DFT results

* hydroxylated α-cristobalite SiO₂(101) (single silanols, 4.9 OH/nm²), gain peak (mostly the antisymmetric N-C stretch of CH3 bonded to N) in the infrared difference spectrum (after less before, reacting groups only, field normal to the surface, 20 cm-1 line width) of the step O-SiMe3* + SiH(NMe2)3 → O-SiH(NMe2)2* + SiMe3(NMe2) (earlier: SiMe3(NMe2) binds at O-H and loses NMe2 as HNMe2), supercell cross-section 1.6 nm²: r²SCAN+rVV10 (remark: such values missed their lab check in r2SCAN+rVV10; the product may have lower forms) harmonic wavenumber 1171 cm-1
* SiH₃SiH₂ on Me-amd-precovered Co/Si-terminated CoSi(100) (3.2 Me-amd/nm²), 1.56 nm² cell, Me-amd: N,N'-dimethylacetamidinate: rev-vdW-DF2 (remark: the layer has a lower arrangement that the search missed) net Bader charge on the adsorbate -0.06 e, work function change on adsorption 0.31 eV, highest harmonic wavenumber of the adsorbate 2137 cm-1
* wurtzite AlN, (Ca_Al + Ca_Al) complex, charge 0, spin 1, about C1 symmetry, nucleus: N with 2 Al at 1.84 to 1.85 Å and 2 Ca at 2.21 to 2.27 Å, with the most spin: HSE06 isotropic ¹⁴N hyperfine coupling a 9.39 MHz, axial ¹⁴N hyperfine coupling b (A∥ = a + 2b) 18.0 MHz, quadrupole coupling eQVzz/h of ¹⁴N 5.82 MHz, field-gradient asymmetry η 0.29, net spin on the atom (in its Voronoi cell) 0.779 electrons, net s spin on the atom (in its PAW sphere) 0.017 electrons
* monoclinic HfO₂ (space group #14), (Al_Hf + Y_Hf) complex, charge -2, atom: O with 1 Al at 1.86 Å, 1 Hf at 2.07 Å and 1 Y at 2.24 Å, 1.9 Å from the defect: HSE06 ΔSCF on r²SCAN geometries (remark: such values missed their lab check) core-level O 1s binding-energy shift (relative to the same site in the perfect crystal) -1.00 eV, core-level O 1s binding-energy shift (relative to the mean over O's sites in the perfect crystal) -1.26 eV